r²SCAN run on Cr3Ni12Zn (P4/mmm), Pd substituting for Ni (site 1 of 5), 4.17% Pd finished: lattice constant a = 3.549 Å, cell length c = 14.12 Å, avg. dopant–NN distance (12 neighbors) = 2.551 Å, volume change per atom = 1.573 %
PBEsol run on Fe2Si (P-3m1), Be substituting for Si, 1 in 12 finished: lattice constant a = 3.873 Å, cell length c = 4.758 Å, avg. dopant–NN distance (8 neighbors) = 2.372 Å, volume change per atom = -0.880 %
r²SCAN+D3(BJ) run on ordered In0.5Ga0.5S0.5Se0.5 (R3m, No. 160) finished: lattice constant a = 3.798 Å, cell length c = 48.66 Å
r²SCAN run on anti-CdI2-type dititanium monoxide, gold substitutional on titanium, 12.5% Au doping finished: lattice constant a = 2.978 Å, cell length c = 4.929 Å, avg. dopant–NN distance (3 neighbors) = 2.582 Å, volume change per atom = 4.324 %